Calculated properties

formula & space group & theory & total magnetic moment per atom [μB/atom] \\
\hline
Ni₂ScTe₃ & No. 11 & r²SCAN+rVV10 & 0.00 \\
KPuSnF₆ & No. 143 & r²SCAN & 0.00 \\
TlNi(BO₃)₂ & No. 148 & r²SCAN+U & 0.10 \\
Rh3Pt2Cu & C2/m & r²SCAN & 0.39 \\